Computed values

At the MACE-MPA-0+D3(BJ) (machine-learned potential) level, a sheet of InAlS3 in C2/m (2 layers) shows a cleaving energy of 0.31 J/m2.